1. a-In-Zn-O (cation ratio In:Zn = 5:1), In atom (bonded to 6 O; to 5 O without the defect; 2.77 Å from the defect) at interstitial H (charge -1; as a hydroxyl; nearest metals In at 2.5 Å, In at 2.6 Å, In at 2.6 Å, In at 2.8 Å and In at 2.9 Å): r2SCAN (remark: not checked against measurements; a learned potential made the glass; it may ionize in a larger cell; metals trap two of the electrons, and in HSE06 such forms are almost never as stable as charge +1; without the cell's charged background, about 0.2 eV higher per unit of positive charge; with the core hole its sign may differ) In 1s XPS binding energy shift (initial-state approximation) referenced to the mean of all In sites in the defect-free film 0.06 eV, initial-state chemical shift of the In 1s XPS binding energy from the same atom's defect-free value 0.08 eV
2. amorphous 5:1:6 indium-gallium-zinc oxide, In atom (bonded to 5 O; 2.64 Å from the defect) at an O vacancy holding one H (charge -1; as H on metal; the missing O was bonded to 3 In and 1 Ga; nearest metals In at 2.2 Å, In at 2.6 Å, Ga at 2.7 Å, In at 2.8 Å and In at 3.3 Å): r2SCAN (remark: not checked against measurements; a learned potential made the glass; it may ionize in a larger cell; metals trap two of the electrons, and in HSE06 such forms are almost never as stable as charge +1; without the cell's charged background, about 0.2 eV higher per unit of positive charge; with the core hole its sign may differ) In 1s XPS binding energy shift (initial-state approximation) referenced to the mean of all In sites in the defect-free film 0.14 eV, initial-state chemical shift of the In 1s XPS binding energy from the same atom's defect-free value 0.65 eV
3. amorphous InGaZnO4 of low density (5.24 g/cm³), In atom (with a share of the trapped electrons; neighbours O at 2.16, 2.29, 2.30 and 2.50 Å; nearest metal In at 2.84 Å; 1.77 Å from the defect) at an O vacancy holding one H (charge -1; as H on metal; the missing O was bonded to 2 In and 1 Zn; nearest metals In at 1.5 Å, In at 1.8 Å, Zn at 2.1 Å, Ga at 3.3 Å and Zn at 3.5 Å): r2SCAN (remark: not checked against measurements; a learned potential made the glass; it may ionize in a larger cell; metals trap two of the electrons, and in HSE06 such forms are almost never as stable as charge +1; without the cell's charged background, about 0.2 eV higher per unit of positive charge; with the core hole its sign may differ) In 1s XPS binding energy shift (initial-state approximation) referenced to the mean of all In sites in the defect-free film 0.36 eV, initial-state chemical shift of the In 1s XPS binding energy from the same atom's defect-free value 0.20 eV
4. amorphous 3:2:1 indium-gallium-zinc oxide, In atom (bonded to 6 O; 3.17 Å from the defect) at an O vacancy (charge 0; the missing O was bonded to 2 In, 1 Ga and 1 Zn; nearest metals Zn at 1.5 Å, Ga at 1.7 Å, In at 2.2 Å, In at 2.7 Å and In at 3.2 Å): r2SCAN (remark: not checked against measurements; a learned potential made the glass; with the core hole its sign may differ) In 1s XPS binding energy shift (initial-state approximation) referenced to the mean of all In sites in the defect-free film 0.59 eV, initial-state chemical shift of the In 1s XPS binding energy from the same atom's defect-free value 0.00 eV